polar o-Hf0.5Zr0.5O2 with 6.25% of the cations replaced by Ti, (111) epitaxial film, -2% biaxial strain, alloy modeled by one Hf15Zr15Ti2O64 SQS, polarization reversal of 32 formula units along the lowest path found without constraints by r2SCAN+rVV10 => V/N_cation at the transition state 32.66 Å³, calculated band gap (at the transition state) 3.50 eV
Ga/F co-doped o-Hf0.5Zr0.5O2 (nonpolar Pbcn, Ga on 3.12% of cation sites, F on 1.56% of anion sites), cell and ions relaxed to zero stress, single Zr16Hf15GaO63F SQS cell by r2SCAN+rVV10 => unit-cell volume per cation site 36.48 Å³
wurtzite Al0.75Sc0.25N with Lu on 8.33% of the cation sites, stress-free, one quasi-random Al32Sc12Lu4N48 cell, uniform polarization reversal through the layered hexagonal structure by r2SCAN+rVV10 => V/N_cation at the transition state 22.29 Å³, c/a ratio at the saddle point 1.278, calculated band gap (at the transition state) 2.06 eV
Sc-substituted wurtzite AlN (8.33% cation-site substitution), (0001) film, +3% biaxial strain, Al44Sc4N48 SQS cell, homogeneous polarization switching via the h-BN-like structure by r2SCAN+rVV10 => V/N_cation at the transition state 19.39 Å³, c/a ratio at the saddle point 1.321, calculated band gap (at the transition state) 3.06 eV
La- and Ta-codoped o-ZrO2 (Pca2₁), La at 6.25% and Ta at 6.25% of the cation sublattice, (001) film, ε_xx = ε_yy = 0%, single SQS cell (Zr28La2Ta2O64) by r2SCAN+rVV10 => unit-cell volume per cation site 34.48 Å³, d_polar, anion average, referenced to fluorite sites 0.279 Å, half the trace of the in-plane stress tensor (tensile positive) 0.0 GPa
ZrO2:Ba (3.12 cat%) in the monoclinic P21/c phase with compensating V_O on 1.56% of sites, -2% biaxial strain relative to the polar phase's (001) plane, lowest-energy orientation for this phase, one Zr31BaO63 SQS cell by r2SCAN+rVV10 => unit-cell volume per cation site 34.21 Å³, half the trace of the in-plane stress tensor (tensile positive) -8.9 GPa
polar orthorhombic (Pca21) ZrO2 with Lu on 12.5% of the cation sites and compensating vacancies on 3.12% of the O sites, stress-free, one quasi-random Zr28Lu4O62 cell, uniform polarization reversal with the polar and spacer layers swapping roles by r2SCAN+rVV10 => V/N_cation at the transition state 34.39 Å³, calculated band gap (at the transition state) 3.82 eV
o-HfO2:Ce (Pca2₁, 6.25% of cations) with the dopants filling successive neighbouring cation planes stacked along [010], mechanically free, Hf30Ce2O64 cell, homogeneous polarization reversal along the pathway through the tetragonal polymorph by r2SCAN+rVV10 => V/N_cation at the transition state 33.61 Å³, calculated band gap (at the transition state) 2.71 eV